{"compound": "Pt2RhCoFe8", "space_group": "C2/m, no. 12", "method": "DFT (LDA)", "remark": "doubtful: it includes the strain energy of another functional's geometry", "excess enthalpy over a mechanical mixture of Cmmm Fe4RhPt and Cmmm Fe4CoPt [meV atom⁻¹]": -4.257}